First-principles data

At the r²SCAN level, Cd2Al3GaS8 (C2) shows an energy of mixing from CdGa2S4 and CdAl2S4 in the I-4 structure of 0.517 meV/atom.
According to SevenNet-0 (machine-learned potential), CdAlGaS4 (C2) has an energy of mixing from CdGa2S4 and CdAl2S4 in the I-4 structure of 0.654 meV/atom.